Simulation summary

According to r²SCAN, Sc3Ge5 in #43 has a N(E_F) of 0.34 per eV per atom. According to r²SCAN, CuCr4TiSe8 in F-43m has a N(E_F) of 0.40 per eV per atom. At the r²SCAN level, La2MnNi3Sb4 in #115 shows a N(E_F) of 0.35 per eV per atom. According to r²SCAN, Sc3TiN4 in #65 has a N(E_F) of 0.18 per eV per atom. At the r²SCAN level, Zr2CuB2 in #65 shows a N(E_F) of 0.44 per eV per atom. According to r²SCAN, Ag4Zn5Al2 in #10 has a N(E_F) of 0.22 per eV per atom. At the r2SCAN+rVV10 level, Ba4La3YTe8 in #166 shows a N(E_F) of 0.48 per eV per atom. At the r²SCAN level, Sc4CuAl in #8 shows a N(E_F) of 0.59 per eV per atom. At the r²SCAN level, LaYNi2Al4 in #38 shows a N(E_F) of 0.47 per eV per atom. At the r²SCAN level, SrPt2AlSi in #119 shows a N(E_F) of 0.45 per eV per atom. According to r²SCAN, FePd3Pt12 in #123 has a N(E_F) of 1.23 per eV per atom. According to r²SCAN, Pd4Zn3Si in I4/mmm has a N(E_F) of 0.37 per eV per atom. According to r²SCAN, Mg2CuIn in #139 has a N(E_F) of 0.29 per eV per atom. According to r²SCAN, B2 YbIn has a N(E_F) of 0.77 per eV per atom. According to r²SCAN, ScRh2Si3 in #139 has a N(E_F) of 0.38 per eV per atom. At the r²SCAN level, Ca2Cu3GaAl4 in #115 shows a N(E_F) of 0.39 per eV per atom.